Relaxed structures from a DFT study of chd adsorbed on Rh(111) precovered with 3.0 CH2CHCH2 per nm²

They can include metastable forms and reference structures, such as a clean host or a free molecule. Learned potentials proposed many of the starting structures, and made any amorphous part.

A slab (C15H23Rh64), relaxed in rev-vdW-DF2 with the first 32 atoms held:
102
Lattice="10.7803 0 0 -5.3901 9.336 0 0 0 25" pbc="T T F"
Rh 0 1.556 6
Rh 2.695 1.556 6
Rh 5.39 1.556 6
Rh 8.085 1.556 6
Rh -1.347 3.89 6
Rh 1.347 3.89 6
Rh 4.043 3.89 6
Rh 6.738 3.89 6
Rh -2.695 6.224 6
Rh 0 6.224 6
Rh 2.695 6.224 6
Rh 5.39 6.224 6
Rh -4.043 8.558 6
Rh -1.348 8.558 6
Rh 1.348 8.558 6
Rh 4.043 8.558 6
Rh 1.347 0.778 8.2
Rh 4.043 0.778 8.2
Rh 6.738 0.778 8.2
Rh 9.433 0.778 8.2
Rh 0 3.112 8.2
Rh 2.695 3.112 8.2
Rh 5.39 3.112 8.2
Rh 8.085 3.112 8.2
Rh -1.347 5.446 8.2
Rh 1.347 5.446 8.2
Rh 4.043 5.446 8.2
Rh 6.738 5.446 8.2
Rh -2.695 7.78 8.2
Rh 0 7.78 8.2
Rh 2.695 7.78 8.2
Rh 5.39 7.78 8.2
Rh 8.079 0.001 10.383
Rh -1.343 2.337 10.357
Rh 1.357 2.338 10.375
Rh 4.049 2.334 10.371
Rh 6.738 2.337 10.376
Rh 0.002 4.679 10.378
Rh 2.692 4.668 10.387
Rh 5.389 4.679 10.391
Rh 8.075 4.676 10.372
Rh -1.354 7.002 10.39
Rh 1.349 6.996 10.39
Rh 4.034 7.006 10.376
Rh 6.714 7.002 10.41
Rh -2.696 9.328 10.387
Rh 0.005 9.329 10.378
Rh 5.39 9.331 10.369
Rh 5.426 1.536 12.488
Rh 0 1.569 12.474
Rh -1.381 3.9 12.519
Rh -2.72 6.246 12.512
Rh 2.681 6.219 12.499
Rh 2.709 1.548 12.585
Rh 8.121 1.589 12.6
Rh 4.063 3.864 12.567
Rh 6.737 3.865 12.632
Rh -0.018 6.234 12.633
Rh 1.363 8.533 12.626
Rh -4.062 8.599 12.621
Rh -1.312 8.571 12.611
Rh 4.031 8.594 12.606
Rh 1.333 3.875 12.657
Rh 5.38 6.251 12.713
C 2.778 0.739 14.586
C 8.661 1.264 14.614
C 6.057 3.539 14.626
H -1.016 3.926 14.638
C 4.644 3.994 14.588
C -0.073 4.513 14.605
C 2.066 8.42 14.627
C 3.34 9.137 14.591
C -3.844 9.287 14.626
C -1.36 9.318 14.597
C 4.466 5.431 14.677
C -0.194 5.941 14.724
H -3.075 6.059 14.662
H 6.102 2.455 14.82
C 1.147 3.788 14.769
H 4.908 0.577 14.886
H 9.596 1.757 14.92
H 3.458 5.814 14.875
C 5.569 6.313 14.854
H 0.66 0.496 14.98
H 2.164 7.387 14.974
H 2.781 1.723 15.077
H 1.053 2.749 15.095
H 3.897 3.375 15.103
H -1.17 6.302 15.053
H -3.731 8.325 15.142
H -1.38 8.361 15.144
H 4.198 8.673 15.1
H 1.242 8.935 15.149
H 7.806 1.679 15.166
H 1.974 4.329 15.242
H 0.635 6.446 15.225
H 5.31 7.32 15.175
C 6.891 5.807 15.389
C 6.898 4.303 15.644
H 7.929 3.92 15.684
H -3.632 6.356 16.314
H 6.455 4.114 16.644

A slab (C15H23Rh64), relaxed in rev-vdW-DF2 with the first 32 atoms held:
102
Lattice="10.7803 0 0 -5.3901 9.336 0 0 0 25" pbc="T T F"
Rh 0 1.556 6
Rh 2.695 1.556 6
Rh 5.39 1.556 6
Rh 8.085 1.556 6
Rh -1.347 3.89 6
Rh 1.347 3.89 6
Rh 4.043 3.89 6
Rh 6.738 3.89 6
Rh -2.695 6.224 6
Rh 0 6.224 6
Rh 2.695 6.224 6
Rh 5.39 6.224 6
Rh -4.043 8.558 6
Rh -1.348 8.558 6
Rh 1.348 8.558 6
Rh 4.043 8.558 6
Rh 1.347 0.778 8.2
Rh 4.043 0.778 8.2
Rh 6.738 0.778 8.2
Rh 9.433 0.778 8.2
Rh 0 3.112 8.2
Rh 2.695 3.112 8.2
Rh 5.39 3.112 8.2
Rh 8.085 3.112 8.2
Rh -1.347 5.446 8.2
Rh 1.347 5.446 8.2
Rh 4.043 5.446 8.2
Rh 6.738 5.446 8.2
Rh -2.695 7.78 8.2
Rh 0 7.78 8.2
Rh 2.695 7.78 8.2
Rh 5.39 7.78 8.2
Rh 0.007 0.005 10.351
Rh 8.067 0.008 10.37
Rh -1.356 2.348 10.373
Rh 1.355 2.347 10.357
Rh 4.055 2.339 10.366
Rh 6.745 2.337 10.411
Rh -0.004 4.679 10.377
Rh 2.692 4.672 10.37
Rh 5.393 4.68 10.389
Rh 8.066 4.682 10.372
Rh -1.353 7.001 10.398
Rh 1.332 6.995 10.407
Rh 4.03 7.013 10.369
Rh 6.717 7.004 10.405
Rh -2.692 9.329 10.376
Rh -0.002 9.333 10.382
Rh 0.007 1.583 12.462
Rh 5.406 1.551 12.502
Rh -1.391 3.905 12.515
Rh 2.676 6.228 12.499
Rh -2.733 6.26 12.517
Rh 4.058 8.571 12.506
Rh 2.681 1.575 12.552
Rh 1.334 3.891 12.597
Rh 4.055 3.884 12.555
Rh -4.058 8.616 12.619
Rh -1.325 8.592 12.62
Rh 1.357 8.553 12.618
Rh 8.128 1.574 12.728
Rh 6.724 3.884 12.675
Rh -0.036 6.234 12.71
Rh 5.368 6.278 12.704
C 3.997 0.227 14.536
C 8.476 0.199 14.528
H 4.06 8.986 14.532
C 2.687 0.879 14.568
C 4.565 4.103 14.583
H -1.175 4.244 14.626
C -0.202 4.782 14.598
C 4.372 5.541 14.643
C -3.868 9.327 14.618
C 5.984 3.667 14.664
C 0.994 3.972 14.677
H -3.179 6.209 14.722
C 1.895 8.714 14.657
H 4.829 0.906 14.786
C 8.554 1.593 14.812
H 3.35 5.918 14.802
C -0.248 6.186 14.827
C 5.458 6.442 14.844
H 6.03 2.591 14.885
H 0.604 0.472 14.989
H 0.83 2.946 15.03
H 2.118 7.702 15.015
H 2.613 1.852 15.074
H 9.538 2.008 15.05
H 3.813 3.489 15.098
H -1.205 6.612 15.132
H 5.175 7.457 15.133
H -3.676 8.381 15.143
H -1.296 8.624 15.107
H 1.846 4.454 15.172
H 1.065 9.172 15.208
H 0.617 6.641 15.311
H 7.734 2.034 15.38
C 6.768 5.959 15.427
C 6.782 4.46 15.697
H 7.818 4.1 15.779
H 6.988 6.516 16.357
H 6.307 4.274 16.684

A slab (C15H23Rh64), relaxed in rev-vdW-DF2 with the first 32 atoms held:
102
Lattice="10.7803 0 0 -5.3901 9.336 0 0 0 25" pbc="T T F"
Rh 0 1.556 6
Rh 2.695 1.556 6
Rh 5.39 1.556 6
Rh 8.085 1.556 6
Rh -1.347 3.89 6
Rh 1.347 3.89 6
Rh 4.043 3.89 6
Rh 6.738 3.89 6
Rh -2.695 6.224 6
Rh 0 6.224 6
Rh 2.695 6.224 6
Rh 5.39 6.224 6
Rh -4.043 8.558 6
Rh -1.348 8.558 6
Rh 1.348 8.558 6
Rh 4.043 8.558 6
Rh 1.347 0.778 8.2
Rh 4.043 0.778 8.2
Rh 6.738 0.778 8.2
Rh 9.433 0.778 8.2
Rh 0 3.112 8.2
Rh 2.695 3.112 8.2
Rh 5.39 3.112 8.2
Rh 8.085 3.112 8.2
Rh -1.347 5.446 8.2
Rh 1.347 5.446 8.2
Rh 4.043 5.446 8.2
Rh 6.738 5.446 8.2
Rh -2.695 7.78 8.2
Rh 0 7.78 8.2
Rh 2.695 7.78 8.2
Rh 5.39 7.78 8.2
Rh 2.695 4.671 10.347
Rh -0.006 0.016 10.354
Rh 2.707 0.015 10.399
Rh 8.075 0.01 10.381
Rh 1.348 2.335 10.391
Rh 4.054 2.318 10.371
Rh 6.726 2.334 10.416
Rh 9.419 2.353 10.381
Rh -0.014 4.673 10.371
Rh 5.398 4.664 10.383
Rh 8.082 4.663 10.375
Rh -4.045 7.006 10.368
Rh -1.356 7.004 10.379
Rh 1.344 7.009 10.375
Rh 4.053 7.003 10.393
Rh 0.012 9.333 10.393
Rh -0.01 1.606 12.5
Rh 4.021 3.889 12.481
Rh 2.714 6.217 12.492
Rh -2.703 6.253 12.497
Rh -4.064 8.556 12.501
Rh 5.346 1.511 12.613
Rh 8.12 1.591 12.588
Rh -1.36 3.938 12.641
Rh 1.374 3.942 12.575
Rh 6.704 3.868 12.612
Rh -0.013 6.234 12.584
Rh -1.346 8.531 12.628
Rh 1.388 8.537 12.637
Rh 4.047 8.579 12.576
Rh 2.632 1.575 12.703
Rh 5.369 6.223 12.695
C 8.915 1.196 14.527
C 1.456 4.822 14.517
H -4.145 8.706 14.515
C 4.596 1.005 14.62
C 0.125 5.436 14.577
C 2.107 8.499 14.645
C 3.453 9.073 14.572
C 3.435 1.882 14.703
C 6.499 3.965 14.705
C -1.005 4.507 14.658
C 6.396 5.401 14.684
H 2.283 5.525 14.719
C -1.109 8.896 14.699
C 2.104 1.367 14.789
H -0.865 1.598 14.764
H 7.318 5.98 14.817
C 5.172 6.119 14.803
H 3.6 2.943 14.925
H 1.323 2.087 15.044
H -0.241 8.299 14.983
H 5.517 1.36 15.109
H 8.145 1.744 15.097
H -0.76 3.537 15.118
H 5.597 3.452 15.051
H 7.414 3.557 15.14
H 1.595 3.921 15.138
H -1.897 4.942 15.116
H 4.289 5.55 15.114
H 0.024 6.403 15.096
H 2.066 7.485 15.062
H 4.265 8.557 15.098
H 5.234 7.115 15.242
H 1.393 9.163 15.153
C -3.553 9.3 15.275
H -2.44 7.469 15.643
C -2.273 8.556 15.617
H 1.155 0.005 16.145
H -1.966 8.845 16.644

A slab (C15H23Rh64), relaxed in rev-vdW-DF2 with the first 32 atoms held:
102
Lattice="10.7803 0 0 -5.3901 9.336 0 0 0 25" pbc="T T F"
Rh 0 1.556 6
Rh 2.695 1.556 6
Rh 5.39 1.556 6
Rh 8.085 1.556 6
Rh -1.347 3.89 6
Rh 1.347 3.89 6
Rh 4.043 3.89 6
Rh 6.738 3.89 6
Rh -2.695 6.224 6
Rh 0 6.224 6
Rh 2.695 6.224 6
Rh 5.39 6.224 6
Rh -4.043 8.558 6
Rh -1.348 8.558 6
Rh 1.348 8.558 6
Rh 4.043 8.558 6
Rh 1.347 0.778 8.2
Rh 4.043 0.778 8.2
Rh 6.738 0.778 8.2
Rh 9.433 0.778 8.2
Rh 0 3.112 8.2
Rh 2.695 3.112 8.2
Rh 5.39 3.112 8.2
Rh 8.085 3.112 8.2
Rh -1.347 5.446 8.2
Rh 1.347 5.446 8.2
Rh 4.043 5.446 8.2
Rh 6.738 5.446 8.2
Rh -2.695 7.78 8.2
Rh 0 7.78 8.2
Rh 2.695 7.78 8.2
Rh 5.39 7.78 8.2
Rh 0.001 0.003 10.398
Rh 2.686 0.002 10.388
Rh 5.389 0.005 10.357
Rh 8.09 0.001 10.362
Rh 1.345 2.329 10.369
Rh 4.033 2.348 10.407
Rh 6.728 2.348 10.355
Rh 9.433 2.326 10.386
Rh -2.685 4.653 10.416
Rh -0.01 4.666 10.385
Rh 2.681 4.665 10.369
Rh 5.393 4.673 10.368
Rh -4.041 7.01 10.405
Rh -1.343 6.984 10.364
Rh 1.345 7.013 10.397
Rh 4.037 7.011 10.355
Rh -0.02 1.548 12.492
Rh 5.354 1.55 12.503
Rh 8.077 1.594 12.514
Rh -2.688 6.223 12.518
Rh 2.69 6.236 12.478
Rh 5.402 6.269 12.512
Rh -1.324 8.531 12.5
Rh 2.703 1.536 12.611
Rh 1.332 3.906 12.565
Rh 6.705 3.888 12.629
Rh 0.015 6.233 12.64
Rh 4.031 8.555 12.634
Rh -1.38 3.875 12.738
Rh 4.04 3.899 12.651
Rh 1.355 8.558 12.658
Rh -4.017 8.551 12.757
C 6.886 0.678 14.35
H 7.64 1.512 14.445
C 4.122 5.217 14.423
H 4.858 6.053 14.509
C 0.901 4.309 14.587
C 0.579 5.757 14.631
C 1.476 0.209 14.743
C 2.566 1.177 14.685
C -0.248 3.433 14.682
C 4.7 3.931 14.683
C 6.16 3.852 14.677
H -2.446 5.887 14.728
C 3.51 8.586 14.681
C 2.045 8.731 14.682
H 5.923 0.975 14.791
H 1.487 6.335 14.828
C -3.718 8.146 14.841
H -0.076 2.371 14.872
C -1.561 3.941 14.881
H 3.168 5.488 14.88
H 0.482 0.589 14.986
H 3.536 0.774 15.017
H 9.404 0.151 15.069
H 1.808 3.974 15.108
H 6.628 4.769 15.056
H -2.706 7.8 15.056
H 2.336 2.132 15.168
H 6.549 2.971 15.194
H 4.125 3.171 15.219
H 8.485 3.199 15.194
H 3.869 7.693 15.207
H 6.265 7.523 15.255
H 1.435 8.06 15.291
C -1.788 5.329 15.433
C -0.499 6.115 15.645
H -0.699 7.2 15.638
H -2.358 5.263 16.378
H -0.097 5.876 16.653

A slab (C15H23Rh64), relaxed in rev-vdW-DF2 with the first 32 atoms held:
102
Lattice="10.7803 0 0 -5.3901 9.336 0 0 0 25" pbc="T T F"
Rh 0 1.556 6
Rh 2.695 1.556 6
Rh 5.39 1.556 6
Rh 8.085 1.556 6
Rh -1.347 3.89 6
Rh 1.347 3.89 6
Rh 4.043 3.89 6
Rh 6.738 3.89 6
Rh -2.695 6.224 6
Rh 0 6.224 6
Rh 2.695 6.224 6
Rh 5.39 6.224 6
Rh -4.043 8.558 6
Rh -1.348 8.558 6
Rh 1.348 8.558 6
Rh 4.043 8.558 6
Rh 1.347 0.778 8.2
Rh 4.043 0.778 8.2
Rh 6.738 0.778 8.2
Rh 9.433 0.778 8.2
Rh 0 3.112 8.2
Rh 2.695 3.112 8.2
Rh 5.39 3.112 8.2
Rh 8.085 3.112 8.2
Rh -1.347 5.446 8.2
Rh 1.347 5.446 8.2
Rh 4.043 5.446 8.2
Rh 6.738 5.446 8.2
Rh -2.695 7.78 8.2
Rh 0 7.78 8.2
Rh 2.695 7.78 8.2
Rh 5.39 7.78 8.2
Rh -0.003 0.013 10.361
Rh 8.076 0.007 10.386
Rh 1.343 2.341 10.369
Rh 4.055 2.326 10.365
Rh 6.742 2.338 10.369
Rh 9.425 2.338 10.422
Rh -2.694 4.679 10.377
Rh -0.006 4.674 10.383
Rh 2.698 4.661 10.372
Rh 5.394 4.672 10.371
Rh -4.037 7.027 10.405
Rh -1.354 7.014 10.389
Rh 1.344 7.011 10.393
Rh 4.039 6.995 10.358
Rh -2.703 9.331 10.388
Rh -0.009 9.329 10.38
Rh -0.005 1.605 12.526
Rh 2.718 1.566 12.523
Rh 5.395 1.552 12.476
Rh 2.74 6.219 12.507
Rh -2.692 6.264 12.507
Rh 4.047 8.534 12.481
Rh -1.362 3.924 12.622
Rh 1.386 3.933 12.579
Rh 4.058 3.853 12.604
Rh 6.73 3.884 12.585
Rh -0.012 6.232 12.596
Rh 5.411 6.224 12.605
Rh 1.367 8.533 12.633
Rh 8.113 1.536 12.679
Rh -1.37 8.598 12.705
Rh -4.107 8.546 12.762
C 1.207 0.666 14.459
H 0.439 1.481 14.53
C 1.39 4.781 14.538
C 6.037 5.659 14.549
C 2.602 1.081 14.557
C 4.653 3.618 14.619
C 5.992 4.204 14.578
C 0.055 5.379 14.592
C 7.123 0.681 14.723
C -1.07 4.444 14.657
C 1.596 8.585 14.732
C -1.777 9.332 14.697
C 8.358 1.384 14.788
H 2.21 5.479 14.783
H 7.014 6.077 14.81
H 6.22 1.276 14.891
C -4.534 8.688 14.899
H 4.57 0.417 15.024
H 4.631 2.581 14.968
H -1.984 7.184 15.027
H 2.49 8.021 15.03
H 5.179 8.475 15.038
H 9.243 0.803 15.066
H 2.788 2.035 15.063
H -0.803 3.474 15.104
H 6.808 3.674 15.096
H 1.522 3.83 15.086
H 3.897 4.226 15.142
H -1.992 4.85 15.094
H 5.215 6.175 15.079
H -0.052 6.349 15.097
H 8.333 2.388 15.211
H 0.675 8.197 15.174
C -2.165 8.125 15.573
C -3.627 8.172 16.002
H -3.955 7.203 16.398
H -1.512 8.095 16.465
H -3.734 8.892 16.838

A slab (C9H15Rh64), relaxed in rev-vdW-DF2 with the first 32 atoms held:
88
Lattice="10.7803 0 0 -5.3901 9.336 0 0 0 25" pbc="T T F"
Rh 0 1.556 6
Rh 2.695 1.556 6
Rh 5.39 1.556 6
Rh 8.085 1.556 6
Rh -1.347 3.89 6
Rh 1.347 3.89 6
Rh 4.043 3.89 6
Rh 6.738 3.89 6
Rh -2.695 6.224 6
Rh 0 6.224 6
Rh 2.695 6.224 6
Rh 5.39 6.224 6
Rh -4.043 8.558 6
Rh -1.348 8.558 6
Rh 1.348 8.558 6
Rh 4.043 8.558 6
Rh 1.347 0.778 8.2
Rh 4.043 0.778 8.2
Rh 6.738 0.778 8.2
Rh 9.433 0.778 8.2
Rh 0 3.112 8.2
Rh 2.695 3.112 8.2
Rh 5.39 3.112 8.2
Rh 8.085 3.112 8.2
Rh -1.347 5.446 8.2
Rh 1.347 5.446 8.2
Rh 4.043 5.446 8.2
Rh 6.738 5.446 8.2
Rh -2.695 7.78 8.2
Rh 0 7.78 8.2
Rh 2.695 7.78 8.2
Rh 5.39 7.78 8.2
Rh 0.016 0.001 10.379
Rh 8.074 0.007 10.385
Rh 4.039 2.325 10.35
Rh 6.739 2.317 10.372
Rh 9.416 2.319 10.377
Rh 1.335 2.357 10.378
Rh -2.689 4.675 10.351
Rh 0 4.678 10.384
Rh 2.668 4.675 10.372
Rh 5.385 4.672 10.359
Rh -4.03 7.022 10.372
Rh -1.338 7.012 10.389
Rh 1.332 7.013 10.39
Rh 4.029 7.01 10.352
Rh -2.698 9.331 10.387
Rh -0.005 9.324 10.391
Rh -0.012 1.569 12.502
Rh 2.686 1.586 12.495
Rh 5.353 1.576 12.505
Rh -1.384 3.889 12.496
Rh 4.052 3.898 12.512
Rh 6.717 3.912 12.512
Rh -2.703 6.204 12.504
Rh 2.712 6.239 12.503
Rh 5.377 6.215 12.506
Rh 4.053 8.547 12.501
Rh -0.009 6.217 12.636
Rh -1.37 8.573 12.638
Rh 1.356 8.569 12.626
Rh 8.073 1.579 12.732
Rh 1.354 3.888 12.736
Rh -4.07 8.558 12.729
C 8.092 0.655 14.734
C 0.523 4.338 14.734
C 0.041 5.72 14.697
C -1.842 8.773 14.696
C 1.75 8.879 14.69
C -3.277 9.057 14.731
C 7.711 2.021 14.806
C 1.894 3.976 14.815
C -4.285 8.06 14.811
H 1.816 0.755 14.945
H 9.135 0.408 14.965
H 6.66 2.27 14.995
H -0.219 3.56 14.955
H 2.638 4.756 15.01
H -3.993 7.023 15.01
H 4.16 0.266 15.075
H -0.984 5.83 15.073
H 0.726 6.453 15.142
H -1.557 7.812 15.14
H 2.169 7.937 15.067
H 0.77 9.102 15.131
H 8.422 2.757 15.19
H 2.166 2.99 15.2
H 5.506 8.328 15.19
